Calculated properties

Ti$_{3}$IrPdIn$_{3}$ (space group P-6)
functional: HSE03
theoretical E$_{g}$: 0.00 eV

InAl3SbAs3 (space group P3m1), -1% biaxial strain in the (0001) plane
functional: PET-MAD-S 1.6 (machine-learned potential)
elastic strain energy: 2.185 meV per atom
average in-plane normal stress (+ tensile, − compressive): -1.376 GPa

scandium digermanide (space group Cmcm), -1.6% (001) biaxial strain
functional: hybrid DFT (HSE06)
density of states within about 0.2 eV of the Fermi energy: 0.294 states/eV per atom
elastic strain energy: 5.159 meV per atom
average in-plane normal stress (+ tensile, − compressive): -3.040 GPa

HfZrMo4O16 (space group C2/m), +3% uniaxial strain along [100]
functional: DFT-PBEsol
remark: doubtful
harmonic mean of the directional hole effective masses: 3.005 m_0